Calculations on the growth-type intrinsic stacking fault (I1) on (0001) in hexagonal ZnO (zinc monoxide) in P6₃mc (under 2% tensile biaxial strain in the plane) with r2SCAN meta-GGA yield an expansion normal to the fault plane of 0.025 Å and a −eΔφ across the fault, going toward the cation face (φ = electrostatic potential) of -0.137 eV.
Calculations on the shifted (110) antiphase boundary in cubic GaP (gallium monophosphide) in F4̄3m (after sliding sideways from the ideal structure) with r2SCAN meta-GGA yield an expansion normal to the fault plane of 0.335 Å.
With r2SCAN meta-GGA, we obtain for the antiphase boundary on (110) in CdTe in F-43m (after sliding sideways from the ideal structure, under 3% tensile strain along the plane's normal, counting the work against that constant stress) an expansion normal to the fault plane of 0.172 Å.
With r2SCAN meta-GGA, we obtain for the (101̄0) inversion domain boundary with the IDB* structure in hexagonal GaN (gallium mononitride) in P6₃mc (under 3% compressive strain along the plane's normal, counting the work against that constant stress) an expansion normal to the fault plane of 0.037 Å.
With r2SCAN meta-GGA, we obtain for the growth-type intrinsic stacking fault (I1) on (0001) in hexagonal InN (indium mononitride) in P6₃mc (under 2% tensile biaxial strain in the plane) an expansion normal to the fault plane of 0.032 Å and a −eΔφ across the fault, going toward the cation face (φ = electrostatic potential) of -0.136 eV.